Calculated properties

Task: estimate the r2SCAN+rVV10 result for C6H6LiNO4 in P21/c.
Answer: C 2p PDOS per atom integrated over occupied states 2.7, occupied C 2p band centre relative to the VBM -5.23 eV, O 2p PDOS per atom integrated over occupied states 4.8, occupied O 2p band centre relative to the VBM -3.06 eV, N 2p PDOS per atom integrated over occupied states 2.6 and occupied N 2p band centre relative to the VBM -7.12 eV

Task: estimate the r²SCAN result for NaPu4O12 in C2/m.
Answer: calculated energy gap 0.0 eV